Calculations on Ca2BiCrO6 (space group P21/c) with r2SCAN+U yield a mass density of 5.97 g/cm^3 and an energy above the convex hull of competing phases of 79 meV per atom.

With LDA, we obtain for CoPt3Si8 (space group Pm-3m) a G of 39 GPa and a tensile modulus of 110 GPa.

With r²SCAN, we obtain for Nb4NiGa (space group P4/mcc) a mass density of 8.46 g/cm^3, an energy above the convex hull of competing phases of 28 meV per atom, a cohesive energy of the solid of 5.76 eV per atom and a density of states at the Fermi energy of 0.76 per eV per atom.

Calculations on Al2Si2O7 (space group C2/c) with G0W0@r2SCAN yield a computed G0W0 band gap of 8.88 eV.

With r2SCAN+rVV10, we obtain for CuSbS (space group Pnma) a K0 of 67 GPa.

Calculations on Y2Zn3 (space group Immm) with r2SCAN+rVV10 yield a net magnetic moment μ of 0.0 Bohr magnetons per atom.

With r²SCAN, we obtain for the Ag2ZnGeTe4(211) surface (space group I-42m) a γ_surf of 0.3 J/m2.

Calculations on Sc on Cd's site in Cd2SnSiAs4 (space group I-4) with a hydrogen-like model (on r2SCAN+rVV10's band mass) (remark: a hydrogen-like estimate) yield a depth of the defect donor level from the conduction band edge (HSE06 hybrid functional) of 0.00 eV and a HSE06 ionization energy of the deepest defect level, measured from the nearer band edge of 0.00 eV.